First-principles data

| Formula | Symmetry | System | Theory | Remark | Result |
|---|---|---|---|---|---|
| PbSnSTe | Pmm2 | - | MS2 | - | ΔHf -0.35 eV atom⁻¹ |
| Pd4Sn | Fdd2 | neutral palladium vacancy (VPd) (13-fold site), 30 atoms per supercell | SG4 | - | near-Fermi-level density of states (DOS, window half-width ≈ 0.4 eV) 0.671 states/eV per atom |
| CaMgGe | P4/nmm | neutral Ge interstitial, 48-atom cell, from the pure elements | DFT-LDA | doubtful: it includes the strain energy of another functional's geometry | energy of formation 0.88 eV |
| PS2Sc4Te | Imma | - | optB88-vdW | - | near-Fermi-level density of states (DOS, window half-width ≈ 0.4 eV) 0.528 states/eV per atom |
| C6Hf2Si3W | P3m1 | neutral antisite carbon on the silicon sublattice (CSi) (site 1 of 3), 36 atoms per supercell | HSE06 hybrid DFT | - | near-Fermi-level density of states (DOS, window half-width ≈ 0.4 eV) 0.133 states/eV per atom |
| CrNTa | P31m | substitutional sulfur impurity at the nitrogen site (SN) (site 2 of 2), 1 out of 9 | DFT (PBEsol) | - | near-Fermi-level density of states (DOS, window half-width ≈ 0.4 eV) 0.696 states/eV per atom |
| D022 VAl3 | I4/mmm | Ag substituting for V, 1 in 9 | DFT (PBEsol) | - | near-Fermi-level density of states (DOS, window half-width ≈ 0.4 eV) 0.365 states/eV per atom |
| B2CS3Zr6 | C2/m | (100) surface, slab thickness = 15.0 Å | r²SCAN+SOC | doubtful: it includes the strain energy of another functional's geometry | surface formation energy 1.28 J m⁻² |